crystal & space group & case & method & remark & result & measured \\
\hline
Fe3Ge & Pm-3m & - & vdW-DF2 & - & net moment 1.69 μB/atom & saturation moment per atom = 1.65 μB (cubic L1_2 (ε1), 0 K) \\
Cr$_{2}$PdB$_{2}$ & Immm & - & r²SCAN & not the ground state; doubtful & volume 9.9 Å³/atom & - \\
Nb$_{2}$Mo$_{2}$AgCu$_{3}$ & P4mm & - & revTPSS & - & density of states within about 0.2 eV of the Fermi level 0.793 states/eV per atom & - \\
Ga4Al4Te3SeS4 & P3m1 & -4.5% uniaxial strain along [11-20] & r2SCAN+D3(BJ) & - & calculated band gap 0.67 eV & - \\
ordered C$_{2}$Se$_{0.5}$S$_{2.5}$ & Pc & at 2 GPa & r2SCAN+D3(BJ)-ATM+SOC & - & hole mass (harmonic mean over directions) 0.916 m_e & - \\
trüstedtite (Ni$_{3}$Se$_{4}$) & - & +1% biaxial strain in the (001) plane & r²SCAN & - & density 6.619 g/cm³; mean distance to the nearest neighbour 2.329 Å; shortest distance from Se to its first shell of neighbours 2.302 Å; longest distance from Se to its first shell of neighbours 2.414 Å; strain normal to the (001) plane -0.996 % & unstrained Ni3Se4 (trüstedite, Fd-3m): density = 6.62 g/cm³ (calculated from X-ray cell) \\
bcc Ar & Im-3m & - & r2SCAN+D3(BJ)-ATM & - & volume 38.3 Å³/atom & - \\
Sr2NCl & Fd-3m & - & r²SCAN & doubtful & hole mass (harmonic mean over directions) 2.076 m_e & - \\